Calculated properties

At the PBEsol+SOC level, Y2TiInN (P4/mmm) shows an electronic density of states near the Fermi level (within about 0.4 eV) of 0.694 states/eV per atom, a largest on-site spin moment of 0.790 Bohr magnetons and a maximum absolute site-resolved orbital moment m_orb of 0.022 Bohr magnetons.
At the PBEsol level, Mg₆RhAg₂ (P3̄m1) shows a C33 of 120.7 GPa, a C44 of 18.07 GPa, a Hill-averaged Poisson ratio of 0.342, a longitudinal sound speed in the polycrystalline material of 4.379 km s⁻¹, an isotropic aggregate VS of 2.148 km s⁻¹ and an elastic-constant Debye temperature TD of 273.4 K.